Q: What does r²SCAN+rVV10 give for H in place of O at the 180° domain wall on (010) in polar orthorhombic (Pca21) HfO2 (with the tetragonal pattern reversed and the polar layers in register, which is locally Pbca, charge +1, defect at (0.25, 0.75, 0.25) of the non-polar parent's cell, 3-fold O site, one defect per 53 Å² of wall)?
A: The distance from H to its nearest bonded neighbour at the lowest-energy domain-wall site is 2.10 Å, the net atomic charge of H from Bader analysis, most stable site at the DW is -0.65 e, the shortest H bond length in the preferred domain is 2.10 Å and the net atomic charge of H from Bader analysis, preferred domain is -0.65 e.